With MACE-MPA-0 (machine-learned potential), we obtain for ordered Ge0.75Si0.25 (space group P3m1, no. 156) an atomic volume of 22.6 Å3/atom.